| Crystal | System | Theory | Result |
|---|---|---|---|
| 2×1 reconstructed Si₀.₅Ge₀.₅(100) surface, each dimer atom bearing one H, with Cl substituted for H at a density of 6.5 per square nanometre | recoil ejection of GeCl from the surface, GeCl with 3 Ge-Si bonds to the surface given 7.902 eV of translational energy straight out along the normal, its Ge starting 2.09 Å under the highest atom, single run in a 1.22 nm² cell at 0 K | r²SCAN molecular dynamics | kinetic energy of the GeCl along the normal (at 14.89 fs) 6.98 eV; kinetic energy of the GeCl along the normal (at 30.22 fs) 5.11 eV; kinetic energy of the GeCl along the normal (at 47.61 fs) 3.33 eV; kinetic energy of the GeCl along the normal (at 72.01 fs) 2.31 eV; kinetic energy of the GeCl along the normal (at 95.86 fs) 1.75 eV; kinetic energy of the GeCl along the normal (at 127.66 fs) 1.22 eV |
| initially clean Ge(100)-p(2×2) (asymmetric dimers) with 3.1 HCl/nm² added | recoil ejection of GeCl from the surface, recoil: 6.964 eV to whole GeCl, direction: outward normal, Ge-Ge bonds to surface: 3, depth of group's Ge below highest atom: 2.03 Å, cell: 1.28 nm², temperature: 0 K, one trajectory | r²SCAN molecular dynamics | kinetic energy of the GeCl along the normal (at 16.19 fs) 6.04 eV; kinetic energy of the GeCl along the normal (at 31.59 fs) 4.48 eV; kinetic energy of the GeCl along the normal (at 51.39 fs) 3.18 eV; kinetic energy of the GeCl along the normal (at 73.39 fs) 2.42 eV; kinetic energy of the GeCl along the normal (at 97.59 fs) 1.90 eV; kinetic energy of the GeCl along the normal (at 128.39 fs) 1.40 eV |